r²SCAN gives K2Mg3GeP4 (C222) a density ρ of 2.338 g/cc, an average nearest-neighbor distance of 2.667 Å, a unit-cell edge length a of 5.944 Å, a b lattice parameter of 13.95 Å, a unit-cell edge length c of 5.958 Å and a mean bond length at the K site for 20-fold coordination of 3.924 Å.
r²SCAN gives CaMgSe2 (C2/m) a density ρ of 3.296 g/cc, an average nearest-neighbor distance of 2.680 Å, a unit-cell edge length a of 14.15 Å, a b lattice parameter of 4.665 Å, a unit-cell edge length c of 8.405 Å and a conventional unit cell angle β of 126.2 deg.
r²SCAN gives CaBi2O6 (P-31m) a density ρ of 6.894 g/cc, an average nearest-neighbor distance of 2.150 Å, a unit-cell edge length a of 5.549 Å, a unit-cell edge length c of 5.004 Å and an average Ca-site bond length (6 nearest neighbors) of 2.414 Å.
r²SCAN gives YCu2Zn3 (P6/mmm) a density ρ of 7.293 g/cc, an average nearest-neighbor distance of 2.609 Å, a unit-cell edge length a of 5.125 Å, a unit-cell edge length c of 4.126 Å and an average Cu-site bond length (6 nearest neighbors) of 2.539 Å.
PBEsol gives K6Zn3O (C2/m) a density ρ of 2.143 g/cc, an average nearest-neighbor distance of 2.536 Å, a b lattice parameter of 7.688 Å, a unit-cell edge length c of 6.891 Å, a conventional unit cell angle β of 91.47 deg and a first-shell ⟨d⟩ at the Zn site of 2.441 Å.
r²SCAN gives InBiSnS (R3m) a density ρ of 6.077 g/cc, an average nearest-neighbor distance of 2.717 Å, a unit-cell edge length a of 4.862 Å, a unit-cell edge length c of 19.00 Å and an average Bi-site bond length (4 nearest neighbors) of 2.950 Å.
r²SCAN gives Cr5FeIr2N2 (I4/mmm) (remark: doubtful) a density ρ of 10.33 g/cc, an average nearest-neighbor distance of 2.098 Å, a unit-cell edge length a of 5.486 Å, a unit-cell edge length c of 7.778 Å, a mean bond length at the Cr site for 2-fold coordination of 1.945 Å and a mean bond length at the Fe site for 2-fold coordination of 1.924 Å.
r²SCAN gives SrThF6 (Fm-3m) a density ρ of 3.568 g/cc, an average nearest-neighbor distance of 2.260 Å, a unit-cell edge length a of 9.311 Å and an average Sr-site bond length (6 nearest neighbors) of 2.417 Å.
HSE06 gives BaCa5HfO8 (Immm) a density ρ of 4.587 g/cc, an average nearest-neighbor distance of 2.272 Å, a unit-cell edge length a of 6.754 Å, a b lattice parameter of 7.061 Å, a unit-cell edge length c of 9.780 Å and a mean bond length at the Ba site for 6-fold coordination of 2.567 Å.
r²SCAN predicts that Sr3Al2Se6 (I4/mmm) has a density ρ of 4.418 g/cc, an average nearest-neighbor distance of 2.625 Å, a unit-cell edge length a of 4.867 Å, a unit-cell edge length c of 25.09 Å and a first-shell ⟨d⟩ at the Se site of 2.494 Å.
HSE06 predicts that LiCu2VS4 (P-42m) has a density ρ of 2.943 g/cc, an average nearest-neighbor distance of 2.238 Å, a unit-cell edge length a of 5.429 Å, a unit-cell edge length c of 5.995 Å and a mean bond length at the S site for 4-fold coordination of 2.311 Å.
r²SCAN predicts that AsGa3N4 (R3m) has a density ρ of 5.642 g/cc, an average nearest-neighbor distance of 1.951 Å, a unit-cell edge length a of 3.193 Å, a unit-cell edge length c of 34.01 Å and an average As-site bond length (4 nearest neighbors) of 2.222 Å.
r²SCAN predicts that VF3 (Pm-3m) has a density ρ of 3.152 g/cc, an average nearest-neighbor distance of 1.923 Å, a unit-cell edge length a of 3.846 Å and an average V-site bond length (6 nearest neighbors) of 1.923 Å. In the lab, VF3 (R-3c) shows a density of 3.363 g/cm³ (292 K).
r²SCAN gives Sn7Se4Te3 (R3m) a density ρ of 6.188 g/cc, an average nearest-neighbor distance of 3.063 Å, a unit-cell edge length a of 4.366 Å, a unit-cell edge length c of 74.58 Å and an average Sn-site bond length (6 nearest neighbors) of 3.085 Å.
r²SCAN gives SrMgCu2Ge2 (P-3m1) a density ρ of 5.608 g/cc, an average nearest-neighbor distance of 2.639 Å, a unit-cell edge length a of 4.235 Å, a unit-cell edge length c of 7.327 Å and an average Cu-site bond length (3 nearest neighbors) of 2.466 Å.
r²SCAN predicts that LiMgAlO3 (Imm2) has a density ρ of 3.561 g/cc, an average nearest-neighbor distance of 1.955 Å, a unit-cell edge length a of 2.843 Å, a b lattice parameter of 3.973 Å, a unit-cell edge length c of 8.772 Å and an average Al-site bond length (6 nearest neighbors) of 1.944 Å.
r²SCAN gives Cd2SiSeS3 (P1) a density ρ of 4.218 g/cc, an average nearest-neighbor distance of 2.278 Å, a unit-cell edge length a of 5.487 Å, a b lattice parameter of 5.536 Å, a unit-cell edge length c of 6.728 Å and an average Cd-site bond length (4 nearest neighbors) of 2.583 Å.
r²SCAN predicts that ZrNiCuZn (F-43m) has a density ρ of 8.118 g/cc, an average nearest-neighbor distance of 2.646 Å, a unit-cell edge length a of 6.111 Å and an average Zr-site bond length (8 nearest neighbors) of 2.646 Å.
r²SCAN predicts that SrCaAu2Sn2 (P-3m1) has a density ρ of 8.230 g/cc, an average nearest-neighbor distance of 2.966 Å, a unit-cell edge length a of 4.802 Å, a unit-cell edge length c of 7.668 Å and an average Sn-site bond length (3 nearest neighbors) of 2.775 Å.
r²SCAN gives Ga4S4TeSe (Imm2) a density ρ of 3.992 g/cc, an average nearest-neighbor distance of 2.326 Å, a unit-cell edge length a of 6.927 Å, a b lattice parameter of 7.121 Å, a unit-cell edge length c of 10.35 Å and a mean bond length at the Te site for 2-fold coordination of 2.554 Å.
PBEsol predicts that DySc4 (I4/mmm) has a density ρ of 4.642 g/cc, an average nearest-neighbor distance of 3.221 Å, a unit-cell edge length a of 3.250 Å, a unit-cell edge length c of 23.18 Å and an average Dy-site bond length (12 nearest neighbors) of 3.309 Å.
HSE06 predicts that CsCl (P63/mmc) has a density ρ of 3.209 g/cc, an average nearest-neighbor distance of 3.523 Å, a unit-cell edge length a of 4.852 Å, a unit-cell edge length c of 8.547 Å and an average Cl-site bond length (6 nearest neighbors) of 3.523 Å. Experiment gives CsCl (Pm-3m) a density of 3.97 g/cm³ (288 to 298 K).
r²SCAN predicts that Mn4Fe2SiGe5 (Immm) has a density ρ of 6.813 g/cc, an average nearest-neighbor distance of 2.473 Å, a unit-cell edge length a of 5.023 Å, a b lattice parameter of 8.210 Å, a unit-cell edge length c of 8.542 Å and a mean bond length at the Ge site for 6-fold coordination of 2.506 Å.
r²SCAN predicts that Ag3Au2Sn (C2) has a density ρ of 12.67 g/cc, an average nearest-neighbor distance of 2.912 Å, a unit-cell edge length a of 8.775 Å, a b lattice parameter of 5.178 Å, a unit-cell edge length c of 5.684 Å and a conventional unit cell angle β of 122.0 deg.
r²SCAN predicts that Rb3TeO3F3 (R3) has a density ρ of 4.262 g/cc, an average nearest-neighbor distance of 2.197 Å, a unit-cell edge length a of 6.509 Å and a first-shell ⟨d⟩ at the Rb site of 3.066 Å.
r²SCAN predicts that HgZn5S6 (C222) has a density ρ of 4.855 g/cc, an average nearest-neighbor distance of 2.355 Å, a unit-cell edge length a of 5.476 Å, a b lattice parameter of 16.42 Å, a unit-cell edge length c of 5.476 Å and an average S-site bond length (4 nearest neighbors) of 2.373 Å.
r²SCAN predicts that Hg3Zn3SeS3Te2 (Cm) has a density ρ of 6.495 g/cc, an average nearest-neighbor distance of 2.470 Å, a unit-cell edge length a of 15.46 Å, a b lattice parameter of 4.204 Å, a unit-cell edge length c of 10.04 Å and a conventional unit cell angle β of 105.7 deg.
r²SCAN gives A15 V3Ga a density ρ of 6.881 g/cc, an average nearest-neighbor distance of 2.447 Å, a unit-cell edge length a of 4.754 Å and an average Ga-site bond length (12 nearest neighbors) of 2.657 Å. In the lab, it shows a density of 6.64 g/cm³ (x-ray lattice parameters) and a = 4.816 Å (A15).
r²SCAN gives LuAlSn (P-6m2) a density ρ of 8.052 g/cc, an average nearest-neighbor distance of 2.936 Å, a unit-cell edge length a of 4.829 Å, a unit-cell edge length c of 3.275 Å and an average Lu-site bond length (12 nearest neighbors) of 3.233 Å.
r²SCAN predicts that Zr2AgGa (Fm-3m) has a density ρ of 7.685 g/cc, an average nearest-neighbor distance of 2.934 Å, a unit-cell edge length a of 6.776 Å and an average Zr-site bond length (8 nearest neighbors) of 2.934 Å.
HSE06 gives RbFeO6Cl (P312) a density ρ of 3.751 g/cc, an average nearest-neighbor distance of 1.807 Å, a unit-cell edge length a of 4.682 Å, a unit-cell edge length c of 6.361 Å and an average Rb-site bond length (6 nearest neighbors) of 2.853 Å.
r²SCAN gives Cd3Hg2S2Te3 (Imm2) a density ρ of 6.343 g/cc, an average nearest-neighbor distance of 2.673 Å, a unit-cell edge length a of 4.454 Å, a b lattice parameter of 22.34 Å, a unit-cell edge length c of 6.236 Å and an average Hg-site bond length (4 nearest neighbors) of 2.765 Å.